Formula	Symmetry	System	Method	Surface energy σ [J/m2]
perovskite CuSeO3	Pnma	(101) slab, O termination above 2 Se, 2 O and 2 O	DFT-r2SCAN	0.5